Computed values

| Crystal | Symmetry | Functional | Formation energy [eV per atom] |
|---|---|---|---|
| LuScSe2 | R3m | HSE06 | -1.8 |